Computed values

r²SCAN run on IrRh5Zr4 (C2/m) finished: bulk modulus K = 198 GPa
r²SCAN run on AgPd2Fe (P4/mmm) finished: bulk modulus K = 150 GPa
r²SCAN run on RhBa4O6 (R-3c) finished: bulk modulus K = 86 GPa
r²SCAN run on MnW8 (I4/mmm) finished: bulk modulus K = 283 GPa